Simulation summary

We ran Boltzmann equation in r²SCAN on Zn2Ge3O8 (space group P4332, cubic) and found that its r2SCAN BTE coherent share of κ_lat at room temperature is 4.70 %, its ratio of largest to smallest principal lattice thermal conductivity at room temperature from the phonon Boltzmann equation at the r²SCAN level is 1.00, its lattice thermal conductivity along the least conductive direction at room temperature (BTE, r2SCAN) is 10.88 W m-1 K-1, its mean phonon Γ/ω at room temperature (r2SCAN BTE) is 1.44 %, its lattice thermal conductivity (κ_xx + κ_yy + κ_zz)/3 at room temperature (r2SCAN, BTE) is 10.88 W m-1 K-1 and its isotropically averaged lattice contribution to the thermal conductivity for a crystallite size of 20 nm at room temperature (DFT, r2SCAN) is 2.31 W m-1 K-1.
We ran r2SCAN on Zr3SnO8 (space group P-43m, cubic) and found that its lattice thermal conductivity along the a axis at room temperature from the Boltzmann transport equation with r2SCAN is 4.03 W m-1 K-1, its κ_L along b at room temperature (r2SCAN, phonon BTE) is 4.03 W m-1 K-1, its c-axis lattice thermal conductivity at room temperature from the Boltzmann transport equation with r2SCAN is 4.03 W m-1 K-1, its Λ at κ_cum/κ_L = 0.5 (r2SCAN phonon BTE, 300 K) is 4.5 nm, its average lattice thermal conductivity κ_L at room temperature without isotope scattering (Boltzmann transport equation, r2SCAN) is 4.05 W m-1 K-1 and its fractional four-phonon contribution to the inverse lifetime of heat-carrying phonons at room temperature from Boltzmann transport theory at the r2SCAN level is 13.6 %.
We ran HSE06 on AgPt2Se3 (space group P-3m1, trigonal) and found that its atomic volume is 21.1 Å3/atom.
We ran Ziman's formula (on r²SCAN's electron-phonon coupling, with PBEsol's spin-orbit correction) on silver tin diselenide (space group R-3m, rhombohedral) and found that its temperature coefficient of the phonon-limited resistivity at room temperature (r2SCAN, with any spin-orbit correction) is 0.343 % per K.
We ran r2SCAN on Y3CoO6 (space group Cmc21, orthorhombic) (remark: without scattering by spins) and found that its lattice thermal conductivity along the a axis at room temperature from the Boltzmann transport equation with r2SCAN is 3.37 W m-1 K-1, its κ_L along b at room temperature (r2SCAN, phonon BTE) is 2.91 W m-1 K-1, its c-axis lattice thermal conductivity at room temperature from the Boltzmann transport equation with r2SCAN is 4.87 W m-1 K-1, its average lattice thermal conductivity κ_L at room temperature without isotope scattering (Boltzmann transport equation, r2SCAN) is 3.72 W m-1 K-1 and its lattice thermal conductivity along the most conductive direction at room temperature (BTE, r2SCAN) is 4.87 W m-1 K-1.
We ran r2SCAN on the (11-26) face of ordered Hg0.8Zn0.2Se (space group R3m, rhombohedral) and found that its E_surf is 0.27 J m⁻².
We ran strained cells' levels (r²SCAN, without spin-orbit coupling) on Mg3SbN (space group Pm-3m) and found that its hole deformation potential is 1.8 eV.
We ran r2SCAN on ScHfPt6 (space group P63/mmc, hexagonal) and found that its shear modulus μ is 97 GPa and its elastic modulus is 256 GPa.
When indium(II) telluride (space group P63/mmc, hexagonal) is calculated with HSE06+D3, the net spin moment is 0.00 μB/atom.
We ran r²SCAN+rVV10 on BeCdPb2As4 (space group I-42m, tetragonal) and found that its shear modulus μ is 28 GPa and its elastic modulus is 72 GPa.
We ran HSE06 on r-boron monosulfide (space group R-3m, rhombohedral) and found that its computed smallest valence-to-conduction band separation at the same k-point is 4.27 eV.
When Ga4Cr2O9 (space group P-3c1, trigonal) is calculated with r2SCAN, the shear modulus μ is 112 GPa and the elastic modulus is 289 GPa.